Calculated properties

N substituting for O (3-fold site) in BaNiSe2O8 (space group R-3) (1 in 32) was studied in r2SCAN+rVV10, where its net spin magnetic moment per cell equals 9 μ_B and its max. atomic spin moment m_s equals 1.757 μ_B. Within PBEsol, CoPt4Ni (space group #123) is found to have a bulk modulus K of 264 GPa. Within HSE06, SrSiVBiO8 (space group P3) is found to have an E_form of -2.05 eV atom⁻¹. P on the N site (next to 1 Ti and 5 Zr) in Zr3TiN4 (space group #139) (1 in 16) was studied in PBEsol, where its near-Fermi-level density of states (DOS, window half-width ≈ 0.4 eV) equals 0.401 states/eV per atom. NbW2Mo2S10 (space group #8) was studied in HSEsol, where its near-Fermi-level density of states (DOS, window half-width ≈ 0.4 eV) equals 0.170 states/eV per atom. Within r2SCAN, Sc5SeS5 (space group #2) is found to have a near-Fermi-level density of states (DOS, window half-width ≈ 0.4 eV) of 0.378 states/eV per atom. Within HISS, the (111) face of Rb2MnI6 (space group #225) (6.4 Å film) is found to have a max. atomic spin moment m_s of 4.172 μ_B. A neutral vacant In site in In2Al3Sb5 (space group #119) (30-atom cell, from the pure elements) was studied in MACE-MPA-0 (machine-learned potential), where its E_form equals 1.53 eV. Within PBEsol, SrBeSbH (space group #156) is found to have a computed E_gap of 1.40 eV. Li on the Zn site (site 1 of 4) in Cd4Zn4S7Te (space group #6) (1 in 8) was studied in r2SCAN, where its substitutional energy equals -0.12 eV. Within BEEF-vdW, a neutral Hf-on-Mo antisite in HfTiMoSi6 (space group #3) (36-atom cell, from the pure elements) (remark: doubtful: it includes the strain energy of another functional's geometry) is found to have an E_form of 0.22 eV. Within SevenNet-0 (machine-learned potential), Y2C3N6 (space group #12) is found to have a bulk modulus K of 105 GPa.